First-principles data

* an interstitial O2 molecule in amorphous InGaZnO4 of low density (4.75 g/cm³), at a site beside a void where it rests at charge 0 as a triplet O2 molecule, with O bonded to no metal, and O bonded to Zn at 2.45 Å, Fermi level at the conduction band minimum, against O2 gas: DD-PBE0 (remark: a learned potential made the glass; not checked against measurements, and a related check on crystals missed; without dispersion; one site in one model; includes a lasting rearrangement of the glass) formation energy (charge -1) -1.25 eV, formation energy (charge -2) -1.79 eV
* gas-phase electron-impact dissociative ionization e + COBr2 → COBr⁺ + Br + 2e: PBE0-D3(BJ)//ωB97X-D3(BJ) (remark: not checked against measurements) thermochemical threshold energy at 0 K 10.86 eV
* Zn in place of one Mo atom 5.2 Å below the Mo(111) surface: rev-vdW-DF2 (remark: this method missed its lab check on pure metals) substitution energy (Zn taken from solid Zn, Mo returned to solid Mo) 0.93 eV
* hexagonal Ru (space group P6_3/mmc, #194), free-standing 1.76 nm thick (11-20) film, 13 atomic layers: r2SCAN meta-GGA (remark: not checked against measurements; magnetic here, unlike the bulk, perhaps spuriously) excess energy over the bulk crystal (0 K) 0.342 eV/atom, excess energy per nominal surface area (0 K) 3.56 J/m²
* clean (100) surface of TiN, RuO4 adsorbed on a full inhibitor layer of butylamine (bound by BuNH2 → C4H10N* + ½ H2; 5.6 per nm²), 1.78 nm² cell: optB88-vdW//r2SCAN+rVV10 (remark: not checked against measurements) molecular adsorption energy (negative if bound) -2.16 eV
* the gas-phase dissociation Ti(MeCp)Cl3 → TiCl3 + MeCp: r2SCAN-D4//ωB97X-D3(BJ) (remark: not checked against measurements) bond dissociation energy at 0 K 3.20 eV
* free pair of neutral nitrogen and lead atoms, lowest electronic state found, positive if the Pb end is positive: scalar-relativistic r2SCAN dipole moment (0.5 Å apart) 3.46 D, dipole moment (0.6 Å apart) 3.42 D, dipole moment (0.7 Å apart) 3.53 D, dipole moment (0.8 Å apart) -0.86 D, dipole moment (0.9 Å apart) -0.75 D, dipole moment (1 Å apart) -2.70 D
* 4H-SiC (space group P63mc), vacancy on Si's site, 4H polytype, quasi-cubic (k) Si site, charge +2: DFT (PBEsol) (remark: rough, as its electronic state depends on the k-points; a lower structure may have been missed; this charge state may not be the stable one) distance from the vacant site to C (the 3 nearest C) 2.12 Å, distance from the vacant site to C (the 4th nearest C) 2.16 Å
* interstitial H near the interface of pseudomorphic Al0.25Ga0.75N on GaN(0001), 5.0 Å into the Al0.25Ga0.75N from interface 1, the Ga face, (0001), of GaN against Al0.25Ga0.75N, bonded to 1 Ga + 1 N at charge +1, bonded to 1 Al + 2 Ga at charge -1: HSE06 hybrid DFT (remark: one site in one model; one charge is only metastable; this method missed its lab check) transition level above valence band of GaN (+1/0) 3.68 eV, transition level below conduction band of GaN (+1/0) -0.47 eV, transition level above valence band of Al0.25Ga0.75N (+1/0) 3.85 eV, transition level below conduction band of Al0.25Ga0.75N (+1/0) -0.13 eV
* α-cristobalite SiO2(101) slab with single (Q3) silanols at a coverage of 4.9 nm⁻², Si atom (in C3H9NSi; bonded to N and C, and to O of the surface) of the adsorbed product of the step O-SiMe2(NMe2)* + H → O-SiMe(NMe2)* + CH4 (earlier: SiMe2(NMe2)2 binds at O-H and loses NMe2 as HNMe2), coverage 0.61 per nm²: r2SCAN+rVV10 (remark: the product may have lower forms) bond length Si-N 1.76 Å, bond length Si-C 1.86 Å, bond length Si-O (to the surface) 1.64 Å, height above the adsorbate-free surface's top heavy atom 1.6 Å
* added chlorine atom in amorphous Ta4N5, in one cell, at the highest saddle of the easiest endless path, with nearby atoms Ta 2.47, N 2.53, N 2.55, Ta 2.55, N 2.58, Ta 2.60, Ta 2.78, N 2.81, Ta 2.81, Ta 2.96 Å away, without zero-point energy: r2SCAN meta-GGA (remark: not checked against measurements; an unconverged hop may be higher; for H in metallic glasses such barriers are mostly above the measured ones; a learned potential made the glass) activation energy of permeation (per atom, from Cl2 gas) 3.01 eV
* (001)-oriented polar orthorhombic Hf0.5Zr0.5O2 (space group Pca2_1) between short-circuited titanium-terminated TiN(111) electrodes, 8 cation planes thick, ordered alloy, rock-salt TiN strained to fit the film, abrupt single-domain model, polarization counted from cubic fluorite, with 1/6 O added for each outermost cation at its top interface: r2SCAN+rVV10 (remark: not checked against measurements) energy difference between the polarities (polarized up minus down) 0.00 J/m², voltage on the top electrode that makes both polarities equally stable (to first order) 0.00 V